Simulation summary

Task: estimate the LDA result for BaRh2GeP in I4mm.
Answer: density of states within about 0.2 eV of the Fermi energy 0.432 states/eV per atom

Q: What does SCAN give for a neutral missing Al atom (site 3 of 3) in ordered Al0.75Ga0.25N in P3m1 (32-atom supercell, elemental reference states) (remark: doubtful: it includes the strain energy of another functional's geometry)?
A: The formation enthalpy is 9.0 eV.